First-principles data

- ZrSn2 in #70, crystal structure from r²SCAN, cell edges a, b, c in order of increasing length: r2SCAN ballistic conductance per unit area across the (111) plane 0.426 ×10¹⁵ S/m²
- AuSb2 in #205, relaxed using the r2SCAN functional: PBEsol ballistic conductance per unit area across the (001) plane 0.486 ×10¹⁵ S/m², ballistic conductance per unit area across the (110) plane 0.441 ×10¹⁵ S/m², ballistic conductance per unit area across the (111) plane 0.446 ×10¹⁵ S/m²
- Cu2ScAl in #225: r2SCAN + spin-orbit coupling (remark: not checked against measurements) ballistic conductance per unit area across the (001) plane 0.570 ×10¹⁵ S/m², ballistic conductance per unit area across the (110) plane 0.594 ×10¹⁵ S/m², ballistic conductance per unit area across the (111) plane 0.635 ×10¹⁵ S/m², average Sharvin conductance per unit area over all plane orientations 0.604 ×10¹⁵ S/m²
- Ta3AlC2 MAX phase, relaxed using the r2SCAN functional: PBEsol ballistic conductance per unit area across the (0001) plane 0.0896 ×10¹⁵ S/m², ballistic conductance per unit area across the (10-10) plane 0.108 ×10¹⁵ S/m², ballistic conductance per unit area across the (11-20) plane 0.108 ×10¹⁵ S/m², ballistic conductance per unit area across the (10-11) plane 0.108 ×10¹⁵ S/m²
- CaZnSn in P63mc, r2SCAN structure: r2SCAN + spin-orbit coupling ballistic conductance per unit area across the (0001) plane 0.0537 ×10¹⁵ S/m², ballistic conductance per unit area across the (10-10) plane 0.0799 ×10¹⁵ S/m², ballistic conductance per unit area across the (11-20) plane 0.0810 ×10¹⁵ S/m², ballistic conductance per unit area across the (10-11) plane 0.0750 ×10¹⁵ S/m²
- Zr5RuSb3 in #193, relaxed using the r2SCAN functional: r2SCAN + spin-orbit coupling ballistic conductance per unit area across the (0001) plane 0.451 ×10¹⁵ S/m², ballistic conductance per unit area across the (10-10) plane 0.295 ×10¹⁵ S/m², ballistic conductance per unit area across the (11-20) plane 0.297 ×10¹⁵ S/m², ballistic conductance per unit area across the (10-11) plane 0.408 ×10¹⁵ S/m²
- L12 ScPt3 in #221, relaxed using the r2SCAN functional: r2SCAN ballistic conductance per unit area across the (001) plane 0.720 ×10¹⁵ S/m², ballistic conductance per unit area across the (110) plane 0.728 ×10¹⁵ S/m², ballistic conductance per unit area across the (111) plane 0.762 ×10¹⁵ S/m²
- La7Pd3 in P63mc, r2SCAN structure: PBEsol ballistic conductance per unit area across the (0001) plane 0.307 ×10¹⁵ S/m², ballistic conductance per unit area across the (10-10) plane 0.210 ×10¹⁵ S/m², ballistic conductance per unit area across the (11-20) plane 0.213 ×10¹⁵ S/m², ballistic conductance per unit area across the (10-11) plane 0.278 ×10¹⁵ S/m²
- SrPtGe3 in #107, relaxed using the r2SCAN functional: HSE06 ballistic conductance per unit area across the (001) plane 0.359 ×10¹⁵ S/m², ballistic conductance per unit area across the (100) plane 0.447 ×10¹⁵ S/m², ballistic conductance per unit area across the (110) plane 0.443 ×10¹⁵ S/m², ballistic conductance per unit area across the (101) plane 0.442 ×10¹⁵ S/m², ballistic conductance per unit area across the (111) plane 0.440 ×10¹⁵ S/m²
- face-centered cubic Li, relaxed using the r2SCAN functional: r2SCAN ballistic conductance per unit area across the (001) plane 0.751 ×10¹⁵ S/m², ballistic conductance per unit area across the (110) plane 0.795 ×10¹⁵ S/m², ballistic conductance per unit area across the (111) plane 0.779 ×10¹⁵ S/m²
- CaPdPb in #189, relaxed using the r2SCAN functional: r2SCAN + spin-orbit coupling ballistic conductance per unit area across the (0001) plane 0.259 ×10¹⁵ S/m², ballistic conductance per unit area across the (10-10) plane 0.270 ×10¹⁵ S/m², ballistic conductance per unit area across the (11-20) plane 0.270 ×10¹⁵ S/m², ballistic conductance per unit area across the (10-11) plane 0.295 ×10¹⁵ S/m²
- LiNi2P2 in #139, relaxed using the r2SCAN functional: r2SCAN ballistic conductance per unit area across the (001) plane 0.618 ×10¹⁵ S/m², ballistic conductance per unit area across the (100) plane 0.685 ×10¹⁵ S/m², ballistic conductance per unit area across the (110) plane 0.672 ×10¹⁵ S/m², ballistic conductance per unit area across the (101) plane 0.676 ×10¹⁵ S/m², ballistic conductance per unit area across the (111) plane 0.666 ×10¹⁵ S/m²